With DFT (PBEsol), we obtain for WC (space group P-6m2) (WC-type structure, in shear on (11-22) along [11-2-3], other stresses relaxed) (remark: the same calculation in r2SCAN missed its lab check) an ideal shear strength (first peak of the true stress) of 58.0 GPa.
Calculations on cubic AsIn (space group No. 216) (in shear on (111) along [11-2], other stresses relaxed) with r2SCAN meta-GGA (remark: this method missed its lab check) yield an ideal shear strength (first peak of the true stress) of 3.81 GPa and a ratio of the ideal strength to the shear modulus of 0.168.
Calculations on Si3N4 (space group P31c) (α-Si3N4-type structure, in shear on (0001) along [-12-10], other stresses relaxed) with DFT (PBEsol) (remark: the same calculation in r2SCAN missed its lab check; the indices depend on the axes' setting, which may be turned 180° about c from the usual one; the crystal gives way abruptly) yield an ideal shear strength (first peak of the true stress) of 30.2 GPa.
With r2SCAN meta-GGA, we obtain for orthorhombic PdSi (space group No. 62) (MnP-type structure, axes b < a < c, in shear on (101) along [010], other stresses relaxed) (remark: this method missed its lab check) an ideal shear strength (first peak of the true stress) of 9.60 GPa and a ratio of the ideal strength to the shear modulus of 0.114.